Computed values

At the PBE0-D3(BJ) level, gaseous AlH2Cp shows a shortest Al-C distance from center to ligand of 2.239 Å, a max. Al-C bond length in the coordination sphere of the central Al of 2.339 Å, a bond length between the central Al atom and the ligand H atom of 1.589 Å, an IAO charge on the central Al of 0.85 e and a Bader partial charge on the central aluminum atom of 2.27 e.